Simulation summary

We ran ωB97M-V/SMD//B3LYP-D4 on the second intermediate in the aqueous cleavage of the Ga-O bond of [Ga(OH)3-OSi(OH)3]⁻ (a cluster model of a silicate of Ga) by H3PO4 (3 further explicit waters, etchant at 1 mol/L, a path on which the metal first binds the new group; at this point: with the bond whole and a new group other than water on the metal) and found that its Wiberg bond order between the central Ga and the leaving O is 0.30, its central Ga atomic charge (IAO) is 1.32 e and its leaving O atom charge (IAO) is -0.85 e.